{"compound": "thermal ALD of CoSi2 on Si-terminated CoSi2(111) from Co(iPr-amd)2, then SiH4", "system": "doses: 10 Pa for 2 s then 100 Pa for 10 s, with 5 s purges, iPr-amd: N,N'-diisopropylacetamidinate", "method": "a mean-field microkinetic model on rev-vdW-DF2 (worse than guessing on published processes)", "remark": "this model missed its lab check; growth from the precursor alone may be false; the precursor already loosens a ligand as it lands; the model has no sink for the precursor's carbon, so any that stays limits growth; saturation is unsure, as dense layers rebuild the surface; no growth of CoSi2, with solid C favoured; that may be false, as this functional puts deposition too far uphill", "net number of Co atoms deposited per unit area per cycle at 200 °C [atoms/nm²]": 0.0073, "net number of Si atoms deposited per unit area per cycle at 200 °C [atoms/nm²]": 0.015}